{"formula": "tetragonal HgF", "sg": "I4/mmm", "xc": "B1WC", "theoretical band gap [eV]": 2.11}
{"formula": "PbSnSSe", "sg": "Cm", "xc": "r²SCAN0", "theoretical band gap [eV]": 2.20}
{"formula": "tetragonal NiCoTe2O2", "sg": "P4mm", "case": "+2.4% equibiaxial strain in (001)", "xc": "DFT-PBEsol", "volume [Å³ per atom]": 17.6}
{"formula": "rhombohedral Mo2VTi2", "sg": "R-3m", "xc": "DFT-PBEsol", "elastic constant C33 [GPa]": 276.4, "elastic constant C44 [GPa]": 62.58, "Drude plasma energy (mean over directions) [eV]": 4.759, "Drude plasma energy (in the basal plane) [eV]": 4.685, "Drude plasma energy (along c) [eV]": 4.904, "resistivity times mean free path, ρλ (mean over directions) [10⁻¹⁶ Ω m²]": 7.089}
{"formula": "cubic IrSrKH6", "sg": "F-43m", "xc": "DFT-HSE06", "theoretical smallest direct gap [eV]": 4.597}
{"formula": "tetragonal InB3N2Sb2", "sg": "P-4m2", "xc": "DFT-PBEsol", "remark": "without LO-TO splitting", "highest zone-center phonon [cm⁻¹]": 685}
{"formula": "cubic ZrMnF6", "sg": "Fm-3m", "case": "-1% equibiaxial strain in (001)", "xc": "DFT-HSE06", "lowest optical phonon at the zone centre (negative if imaginary) [cm⁻¹]": -45.75}
{"formula": "CsLaTe2", "sg": "P63/mmc", "xc": "PET-MAD-S 1.6 (machine-learned potential)", "shear modulus (Hill average) [GPa]": 14.04, "Young's modulus (Hill average) [GPa]": 35.14, "elastic constant C11 [GPa]": 40.33, "elastic constant C12 [GPa]": 14.34, "elastic constant C13 [GPa]": 15.52, "elastic constant C33 [GPa]": 40.62}
{"formula": "Zn2Cd3SSe4", "sg": "Imm2", "xc": "PET-OMAD-S+D3(BJ) (machine-learned potential)", "lowest optical phonon at the zone centre (negative if imaginary) [cm⁻¹]": 33.89}
{"formula": "trigonal InCu4Au", "sg": "P3m1", "xc": "DFT-PBEsol", "remark": "doubtful", "density of states within about 0.2 eV of the Fermi level [states/eV per atom]": 0.278}
{"formula": "monoclinic SrNa2Br4", "sg": "C2/m", "xc": "DD-PBE0", "theoretical band gap [eV]": 6.99}
{"formula": "rhombohedral CaAsS3", "sg": "R-3", "xc": "r²SCAN+D3(BJ)", "electron effective mass [electron masses]": 0.78}
{"formula": "tetragonal TaScO4", "sg": "I41md", "case": "using the IrTaO4 cell parameters", "xc": "DFT-r2SCAN", "mean distance to the nearest neighbour [Å]": 1.962, "mean distance from the Sc site to its 6 nearest neighbours [Å]": 2.058}
{"formula": "monoclinic Al2S3", "sg": "C2/m", "xc": "GLLB-SC", "theoretical smallest direct gap [eV]": 4.293, "expt.": "Al2S3 (P61): band gap 4.1 eV"}
{"formula": "tetragonal AlMo2Ti3", "sg": "P4/mmm", "xc": "DFT-r2SCAN", "volume [Å³ per atom]": 16.0}
{"formula": "orthorhombic BeCaSrP2", "sg": "Cmc21", "xc": "DFT-r2SCAN", "hole mass (harmonic mean over directions) [m_e]": 0.426}
{"formula": "cubic CuPtCaSr", "sg": "F-43m", "xc": "DFT-r2SCAN", "remark": "without LO-TO splitting", "highest zone-center phonon [cm⁻¹]": 181}
{"formula": "NbNi2Si2", "sg": "I4/mmm", "xc": "DFT-PBEsol", "lowest optical phonon at the zone centre (negative if imaginary) [cm⁻¹]": 161.6, "resistivity from phonons at 300 K (in the basal plane) [μΩ cm]": 34.10, "resistivity from phonons at 300 K (along c) [μΩ cm]": 20.63, "electron-phonon coupling constant λ": 0.299, "electrons' mean free path at 300 K [nm]": 5.412}
{"formula": "Zn6HgS6Se", "sg": "R3m", "xc": "DFT-PBEsol", "elastic Debye temperature [K]": 296.7}
{"formula": "Cs2KRhH6", "sg": "Fm-3m", "xc": "vdW-DF2", "formation energy [eV per atom]": -0.49}
{"formula": "monoclinic ordered Zn0.25Cd0.5Hg0.25S0.75Se0.25", "sg": "Pm", "xc": "DFT-HSE06", "formation energy [eV per atom]": -0.66}
{"formula": "orthorhombic AlSc2N3", "sg": "Immm", "xc": "PET-OMAD-S (machine-learned potential)", "remark": "without LO-TO splitting", "highest zone-center phonon [cm⁻¹]": 630}
{"formula": "rhombohedral Sc2S3", "sg": "R-3c", "case": "+1.6% equibiaxial strain in (11-20)", "xc": "DFT-r2SCAN", "strain normal to the (11-20) plane [%]": -1.526}
{"formula": "tetragonal VTa5", "sg": "P4/mmm", "xc": "HSEsol", "theoretical band gap [eV]": 0.00}